Calculated properties

crystal; symmetry; theory; remark; formation energy per atom [eV atom⁻¹]
TaTiVN3; P3, trigonal; GGA-PBEsol; -; -1.3
AgLiSn2Br6; R3, rhombohedral; r²SCAN; -; -1.0
MoMnIrNi; Pmmm, orthorhombic; r²SCAN+rVV10; doubtful; -0.2
Zn3SSe2; Cc; LDA; doubtful: it includes the strain energy of another functional's geometry; -0.8
AgCd2GaS4; I-42m; vdW-DF3-opt2; -; -0.6
LuGe2TaO8; I-4, tetragonal; r²SCAN; -; -2.6
InGa2AlP4; I-4, tetragonal; LDA; -; -0.4
cubic Laves phase LaCo2; -; r²SCAN+rVV10; -; 0.1
LaScNi2Al2; P-3m1, trigonal; HSE; -; -0.5
ordered PbGe1.5Si1.5; Pm, monoclinic; r²SCAN+SOC; -; 0.2
BeAg2SnS4; I-42m, tetragonal; r²SCAN; -; -0.5
Sc2NbB6; P6/mmm, hexagonal; r²SCAN+rVV10; -; -1.0